DFT results

## Mg2 O18 Ru7 [P1̄]
DFT-r2SCAN results
D(E_F): 0.13 per eV per atom

## Ag3 Ba4 Pd1 [Pmm2]
DFT-r2SCAN results
D(E_F): 0.72 per eV per atom

## CoPdGa2 [P4/mmm]
DFT-r2SCAN results
D(E_F): 0.31 per eV per atom

## Al12 Ta1 [Im3̄]
DFT-r2SCAN results
D(E_F): 0.56 per eV per atom